Computed values

crystal & system & functional & remark & result \\
\hline
α-cristobalite SiO2(101) with 4.9 single silanols per nm² & reaction O-SiCl3* + H2O → O-SiCl2(OH)* + HCl (co-reactant's ligand exchange; following O-H* + SiCl4 → O-SiCl3* + HCl; the grafted Si is bonded to one O of the surface), 1.63 nm² cell & r²SCAN+rVV10 & - & Bader charge of the reacting Si atom at the transition state 3.17 e; Bader charge of the reacting Cl atom at the transition state -0.70 e \\
amorphous Si3N4 with 4.3 NH2 and 4.3 NH per nm² & reaction MoF6 → MoF5* + F* (opening one of the surface's Si-N bonds), 1.16 nm² cell & r²SCAN+rVV10 & one patch of a glass that a learned potential made; the slab has a lower form & Bader charge of the reacting Si atom at the transition state 3.18 e; Bader charge of the reacting N atom at the transition state -1.76 e; Bader charge of the reacting Mo atom at the transition state 3.10 e; Bader charge of the reacting F atom at the transition state -0.70 e \\